[PBEsol on HSE06 geometries] baddeleyite (ZrO2), Cl-Hf pair (Cl(O)–Hf(Zr)), charge 0, spin 1/2, on the O site with 3 Zr at a mean 2.09 Å, about C1 symmetry, nucleus: Zr with 7 O at 2.06 to 2.30 Å, 3.3 Å from the atom with the most spin (remark: hardly checked against measurements for such a metal; the orbital term is left out, and may be large; the isotropic part lacks core polarization): axial hyperfine parameter b of ⁹¹Zr (defined by A∥ = a + 2b) = -0.98 MHz